{"formula": "silicon-rich a-SiN:H ([H] = 13 at.%, cell composition Si52N56H16)", "case": "reaction Si-N + HCl → Si-Cl + H-N of one molecule with one Si-N bond, at one 1.75 Å bond picked as typical, with the attacked Si bonded to 1 H and 3 N, and the leaving N to 3 Si at angles of 108° and 133° to the bond, before the molecule comes", "xc": "r2SCAN+rVV10", "remark": "the glass is a bond-switching model", "Bader charge on the attacked Si atom [e]": 2.99, "Bader effective charge of the departing N atom [e]": -2.30}
{"formula": "amorphous Ga2O3", "case": "O atom (neighbours Ga at 1.84 Å (which has 4 O), Ga at 1.85 Å (4 O), Ga at 2.09 Å (4 O); 2.84 Å from the defect) at an O vacancy with one H 2.5 Å away (charge 0; as H on metal; the missing O was bonded to 3 Ga; the metals nearest to the vacant site are Ga at 1.8 Å, Ga at 1.8 Å, Ga at 2.5 Å, Ga at 3.1 Å and Ga at 3.4 Å)", "xc": "HSE06 on r2SCAN geometries", "remark": "not checked against measurements; a learned potential made the glass; this form is never the stable one in HSE06", "¹⁷O isotropic hyperfine coupling constant [MHz]": -94.0, "¹⁷O hyperfine coupling A_xx (smallest-magnitude principal value) [MHz]": -83.0, "¹⁷O hyperfine principal value (intermediate in magnitude) [MHz]": -84.0, "principal ¹⁷O HFCC (largest in magnitude) [MHz]": -115}
{"formula": "gallium arsenide", "case": "vacancy–selenium defect pair (VGa–SeAs), charge 0, spin 1, about Cs symmetry, nucleus: As with 4 Ga at 2.45 to 2.48 Å, 4.09 Å from the atom with the most spin, mean of 2 alike", "xc": "PBEsol on HSE06 geometries", "remark": "the ground state is unsure; the isotropic part lacks core polarization; in a test radical the isotropic part was over 25% off the all-electron value", "isotropic hyperfine coupling to arsenic-75 [MHz]": 10.3, "b(⁷⁵As) (anisotropic hf term, A∥ = a + 2b) [MHz]": 6.90}
{"formula": "a-In–Ga–Zn–O with cation ratio In:Ga:Zn = 2:1:3", "case": "In atom (neighbours O at 2.10, 2.16, 2.16, 2.45 and 2.47 Å; H at 1.83 Å; nearest metal Zn at 3.03 Å; 1.83 Å from the defect) at an O vacancy holding two H (charge 0; as two H on metals; the missing O was bonded to 4 In; nearest metals In at 2.2 Å, In at 2.3 Å, In at 2.4 Å, In at 2.8 Å and Zn at 3.0 Å)", "xc": "LAK ΔSCF on r2SCAN geometries", "remark": "not checked against measurements; a learned potential made the glass", "In 3d XPS binding energy shift vs. the mean over In atoms in the defect-free film [eV]": -0.11}
{"formula": "single Pd atom adsorbed at a close-packed step of Ta(110)", "xc": "transition-state theory on RPBE with PBEsol's prefactor", "remark": "the same calculation in r2SCAN+rVV10 missed its lab check on barriers", "terrace hopping rate per path at 25 °C [s⁻¹]": 5300, "terrace hopping rate per path at 100 °C [s⁻¹]": 270000, "terrace hopping rate per path at 250 °C [s⁻¹]": 2.3e+07, "terrace hopping rate per path at 400 °C [s⁻¹]": 2.7e+08}
{"formula": "bare Mo(110) surface", "case": "band of the bend of CH bonded to two C and Ru (mixed with the C-C stretch of CH bonded to two C and Ru; the 3rd highest in wavenumber of 6 such; 2 modes per cell) at the reacting site after the step RuCp2 → Ru(C5H5)* + C5H5*, A_cell = 1.1 nm²", "xc": "rev-vdW-DF2", "remark": "such values missed their lab check in r2SCAN+rVV10; the product may have lower forms", "intensity-weighted band center in the harmonic approximation [cm-1]": 1043}
{"formula": "a-InGaO (In:Ga = 3:1)", "case": "O atom (bonded to 2 In and 1 Ga; 3.69 Å from the defect) at an O vacancy holding one H (charge -1; as H on metal; the missing O was bonded to 2 In and 2 Ga; nearest metals Ga at 1.8 Å, In at 2.3 Å, In at 2.6 Å, Ga at 3.4 Å and Ga at 3.5 Å)", "xc": "HSE06 on r2SCAN geometries", "remark": "such values missed their lab check; a learned potential made the glass; the structure isn't a minimum in HSE06; it may ionize in a larger cell; metals trap two of the electrons, and in HSE06 such forms are almost never as stable as charge +1; includes a lasting rearrangement of the glass", "nuclear quadrupole coupling constant C_Q of ¹⁷O [MHz]": 5.70}
{"formula": "amorphous Ga-Zn oxide (Ga:Zn = 5:1)", "case": "Zn atom (bonded to 4 O; 3.71 Å from the defect) at an O vacancy (charge +2; the missing O was bonded to 3 Ga; nearest metals Ga at 1.5 Å, Ga at 2.0 Å, Ga at 2.8 Å, Ga at 3.0 Å and Ga at 3.4 Å)", "xc": "DFT (r2SCAN)", "remark": "such values missed their lab check; a learned potential made the glass; the sign means little, as η is near 1", "⁶⁷Zn C_Q [MHz]": 38.3, "EFG asymmetry parameter η": 0.91}